First-principles data

compound & space group & system & theory & remark & result & observed \\
\hline
Ta4FeP & P4/mcc & (001) plane strained biaxially by +2.4% & DFT (r2SCAN) & - & density of states within about 0.4 eV of the Fermi level 0.809 states/eV per atom; energy relative to the unstrained cell 23.11 meV/atom; mean in-plane stress, positive in tension 9.357 GPa & - \\
Ca2Au3Ga & R-3m & in the Ca2Pd3Ga lattice & hybrid DFT (HSE06) & - & elastic constant C33 206.2 GPa; elastic constant C44 32.97 GPa; Poisson's ratio (Hill average) 0.362; longitudinal speed of sound in a polycrystal 3.976 km/s; transverse speed of sound in a polycrystal 1.848 km/s; elastic Debye temperature 232.0 K & - \\
NbMoPtAl5 & Pmm2 & - & r2SCAN+SOC & - & density of states within about 0.2 eV of the Fermi level 0.411 states/eV per atom & - \\
Mg4RhNi2Ag & R-3m & - & optB88-vdW & - & density of states within about 0.2 eV of the Fermi level 0.513 states/eV per atom & - \\
ZnAl2O4 spinel & Fd-3m & - & WC & doubtful: it includes the strain energy of another functional's geometry & energy of formation -2.7 eV/atom & formation enthalpy -2067 kJ/mol (cubic) \\
Ce2AgAuSi2 & P3m1 & -1.5% [1-100] uniaxial strain & mBEEF & doubtful: the cells may be in different spin or electronic states, so their differences needn't come from the stated change & density of states within about 0.2 eV of the Fermi level 0.635 states/eV per atom; spin polarisation near the Fermi level 84.30 %; largest spin moment on one atom 0.938 μB & - \\
Ba2Ca2Cd2AsPBi2 & Cm & - & MACE-MPA-0+D3(BJ) (machine-learned potential) & - & volume 30 Å³/atom & - \\
Ag3Cu7 & C2/m & - & vdW-DF & doubtful: it includes the strain energy of another functional's geometry & energy of formation 0.1 eV/atom & - \\
MgCdS2 & P3m1 & - & DFT (LDA) & - & theoretical band gap 1.8 eV & - \\
Sr2PdAl & R3m & - & hybrid DFT (HSE06) & - & energy of formation -0.5 eV/atom & - \\
trirutile ferrous tantalate & - & - & DFT (r2SCAN) & - & theoretical band gap 0.7 eV & - \\
Cu3Sn2Sb & P4/mmm & - & TM & doubtful & density of states within about 0.2 eV of the Fermi level 0.414 states/eV per atom & - \\